Computed values

At the r2SCAN meta-GGA level, Al1 Y2 Zr1 (Imm2) shows a ħω_p (intraband, unscreened) of 3.14 eV, a minimum unscreened plasma energy over polarizations of 2.51 eV, an energy of the lowest plasmon mode of 13.74 eV, an absorptance averaged over the solar spectrum in the opaque limit of 43 %, a visible light transmittance of a 10 nm film of 22 % and a hyperbolic bandwidth of 0.00 eV.
At the r2SCAN meta-GGA level, Ba1 C2 Mn2 (I4/mmm) shows a ħω_p (intraband, unscreened) of 2.55 eV, a minimum unscreened plasma energy over polarizations of 2.20 eV, an energy of the lowest plasmon mode of 10.98 eV, an absorptance averaged over the solar spectrum in the opaque limit of 60 %, a visible light transmittance of a 10 nm film of 39 % and a hyperbolic bandwidth of 0.00 eV.
According to r2SCAN meta-GGA, Ca3 Ga2 Pd7 (R-3m) has a ħω_p (intraband, unscreened) of 3.39 eV, a minimum unscreened plasma energy over polarizations of 2.84 eV, an energy of the lowest plasmon mode of 8.76 eV, a plasmonic FOM (−Re ε/Im ε) at 633 nm of 0.41, an absorptance averaged over the solar spectrum in the opaque limit of 37 % and a visible light transmittance of a 10 nm film of 29 %.
According to r2SCAN meta-GGA, In3Ga (Imm2) has a ħω_p (intraband, unscreened) of 9.32 eV, a minimum unscreened plasma energy over polarizations of 8.75 eV, an energy of the lowest plasmon mode of 11.47 eV, a plasmonic FOM (−Re ε/Im ε) at 633 nm of 3.1, an absorptance averaged over the solar spectrum in the opaque limit of 9 % and a visible light transmittance of a 10 nm film of 14 %.
According to r2SCAN meta-GGA, La6 Mg5 Sb1 (Cmmm) has a ħω_p (intraband, unscreened) of 2.04 eV, a minimum unscreened plasma energy over polarizations of 1.83 eV, an energy of the lowest plasmon mode of 11.06 eV, a plasmonic FOM (−Re ε/Im ε) at 633 nm of 0.39, an absorptance averaged over the solar spectrum in the opaque limit of 41 % and a visible light transmittance of a 10 nm film of 29 %.
At the r2SCAN meta-GGA level, Mo2 Sn1 Ti1 (Ama2) shows a ħω_p (intraband, unscreened) of 2.09 eV, a minimum unscreened plasma energy over polarizations of 1.82 eV, an energy of the lowest plasmon mode of 20.02 eV, an absorptance averaged over the solar spectrum in the opaque limit of 39 %, a visible light transmittance of a 10 nm film of 14 % and a hyperbolic bandwidth of 0.00 eV.
At the r2SCAN meta-GGA level, Al1 Ga6 Sc1 (P4/mmm) shows a ħω_p (intraband, unscreened) of 6.81 eV, a minimum unscreened plasma energy over polarizations of 6.71 eV, an energy of the lowest plasmon mode of 14.34 eV, a plasmonic FOM (−Re ε/Im ε) at 633 nm of 1.0, an absorptance averaged over the solar spectrum in the opaque limit of 19 % and a visible light transmittance of a 10 nm film of 9 %.
At the r²SCAN+rVV10 level, In1 Nb1 Te2 (P-6m2) shows a ħω_p (intraband, unscreened) of 2.80 eV, a minimum unscreened plasma energy over polarizations of 2.40 eV, an energy of the lowest plasmon mode of 16.69 eV, an absorptance averaged over the solar spectrum in the opaque limit of 55 %, a visible light transmittance of a 10 nm film of 37 % and a hyperbolic bandwidth of 0.00 eV.
According to r²SCAN+rVV10, Cs1 Pd1 S1 (C2/m) has a ħω_p (intraband, unscreened) of 2.98 eV, a minimum unscreened plasma energy over polarizations of 0.17 eV, an energy of the lowest plasmon mode of 2.24 eV, a width of the transparent region above the plasmon frequency of 0.66 eV, an absorptance averaged over the solar spectrum in the opaque limit of 69 % and a visible light transmittance of a 10 nm film of 84 %.
According to r2SCAN meta-GGA, SrCaZnSi3 (Fmmm) has a ħω_p (intraband, unscreened) of 3.36 eV, a minimum unscreened plasma energy over polarizations of 2.19 eV, an energy of the lowest plasmon mode of 13.41 eV, an absorptance averaged over the solar spectrum in the opaque limit of 57 %, a visible light transmittance of a 10 nm film of 51 % and a hyperbolic bandwidth of 0.07 eV.
At the r2SCAN meta-GGA level, In3 Pd12 Ta1 (P4/mmm) shows a ħω_p (intraband, unscreened) of 3.45 eV, a minimum unscreened plasma energy over polarizations of 2.24 eV, a plasmonic FOM (−Re ε/Im ε) at 633 nm of 0.32, an absorptance averaged over the solar spectrum in the opaque limit of 38 %, a visible light transmittance of a 10 nm film of 17 % and a hyperbolic bandwidth of 0.00 eV.
According to r2SCAN meta-GGA, L10 VRh has a ħω_p (intraband, unscreened) of 7.10 eV, a minimum unscreened plasma energy over polarizations of 7.03 eV, an energy of the lowest plasmon mode of 11.69 eV, an absorptance averaged over the solar spectrum in the opaque limit of 34 %, a visible light transmittance of a 10 nm film of 9 % and a hyperbolic bandwidth of 0.00 eV.
At the r2SCAN meta-GGA level, HfSi (Cmcm) shows a ħω_p (intraband, unscreened) of 3.88 eV, a minimum unscreened plasma energy over polarizations of 3.67 eV, an energy of the lowest plasmon mode of 19.21 eV, an absorptance averaged over the solar spectrum in the opaque limit of 45 %, a visible light transmittance of a 10 nm film of 27 % and a hyperbolic bandwidth of 0.00 eV.
At the r2SCAN meta-GGA level, Ir3 La1 Si2 (P6/mmm) shows a ħω_p (intraband, unscreened) of 5.65 eV, a minimum unscreened plasma energy over polarizations of 3.34 eV, an energy of the lowest plasmon mode of 16.79 eV, an absorptance averaged over the solar spectrum in the opaque limit of 40 %, a visible light transmittance of a 10 nm film of 27 % and a hyperbolic bandwidth of 0.00 eV.
At the r2SCAN meta-GGA level, Ca2Cu3AgGa4 (P-4m2) shows a ħω_p (intraband, unscreened) of 6.45 eV, a minimum unscreened plasma energy over polarizations of 5.74 eV, an energy of the lowest plasmon mode of 12.31 eV, a plasmonic FOM (−Re ε/Im ε) at 633 nm of 1.3, an absorptance averaged over the solar spectrum in the opaque limit of 24 % and a visible light transmittance of a 10 nm film of 34 %.
According to r2SCAN meta-GGA, MgCoZn2 (I4/mmm) has a ħω_p (intraband, unscreened) of 4.92 eV, a minimum unscreened plasma energy over polarizations of 3.76 eV, an energy of the lowest plasmon mode of 13.89 eV, an absorptance averaged over the solar spectrum in the opaque limit of 41 %, a visible light transmittance of a 10 nm film of 15 % and a hyperbolic bandwidth of 0.00 eV.
At the r2SCAN meta-GGA level, Mn2 Si1 W1 (Fm-3m) shows a ħω_p (intraband, unscreened) of 2.50 eV, an energy of the lowest plasmon mode of 23.46 eV, an interband absorption onset energy of 0.50 eV, an absorptance averaged over the solar spectrum in the opaque limit of 43 %, a visible light transmittance of a 10 nm film of 7 % and an average interband contribution to Im(ε) in the 800–2500 nm range of 3.9.
According to r2SCAN meta-GGA, C2 P1 Ti3 (P63/mmc) has a ħω_p (intraband, unscreened) of 4.01 eV, a minimum unscreened plasma energy over polarizations of 3.09 eV, an energy of the lowest plasmon mode of 21.89 eV, an absorptance averaged over the solar spectrum in the opaque limit of 47 %, a visible light transmittance of a 10 nm film of 21 % and a hyperbolic bandwidth of 0.09 eV.
At the r2SCAN meta-GGA level, H2 Ta1 (Fm-3m) shows a ħω_p (intraband, unscreened) of 6.49 eV, an energy of the lowest plasmon mode of 9.12 eV, a plasmonic FOM (−Re ε/Im ε) at 633 nm of 0.13, an absorptance averaged over the solar spectrum in the opaque limit of 41 %, a visible light transmittance of a 10 nm film of 33 % and an average interband contribution to Im(ε) in the 800–2500 nm range of 17.
According to r2SCAN meta-GGA, MgNi2Sn4 (R-3m) has a ħω_p (intraband, unscreened) of 5.26 eV, a minimum unscreened plasma energy over polarizations of 3.96 eV, an energy of the lowest plasmon mode of 14.42 eV, an absorptance averaged over the solar spectrum in the opaque limit of 38 %, a visible light transmittance of a 10 nm film of 19 % and a hyperbolic bandwidth of 0.00 eV.
According to r2SCAN meta-GGA, Cr1 Fe1 Mn2 (P4/mmm) has a ħω_p (intraband, unscreened) of 3.52 eV, a minimum unscreened plasma energy over polarizations of 3.08 eV, an energy of the lowest plasmon mode of 11.39 eV, an absorptance averaged over the solar spectrum in the opaque limit of 47 %, a visible light transmittance of a 10 nm film of 17 % and a hyperbolic bandwidth of 0.00 eV.
At the r2SCAN meta-GGA level, Ba4 Cu3 Pd1 (Pmm2) shows a ħω_p (intraband, unscreened) of 3.05 eV, a minimum unscreened plasma energy over polarizations of 2.14 eV, an energy of the lowest plasmon mode of 6.05 eV, a plasmonic FOM (−Re ε/Im ε) at 633 nm of 0.35, an absorptance averaged over the solar spectrum in the opaque limit of 47 % and a visible light transmittance of a 10 nm film of 43 %.
According to r2SCAN meta-GGA, Ga1 Zn2 (Cmcm) has a ħω_p (intraband, unscreened) of 10.05 eV, a minimum unscreened plasma energy over polarizations of 7.79 eV, an energy of the lowest plasmon mode of 12.92 eV, a plasmonic FOM (−Re ε/Im ε) at 633 nm of 0.79, an absorptance averaged over the solar spectrum in the opaque limit of 14 % and a visible light transmittance of a 10 nm film of 8 %.
According to r2SCAN meta-GGA, Au4 Nb5 Si4 (I4/m) has a ħω_p (intraband, unscreened) of 2.70 eV, a minimum unscreened plasma energy over polarizations of 2.47 eV, an energy of the lowest plasmon mode of 19.07 eV, an absorptance averaged over the solar spectrum in the opaque limit of 46 %, a visible light transmittance of a 10 nm film of 23 % and a hyperbolic bandwidth of 0.00 eV.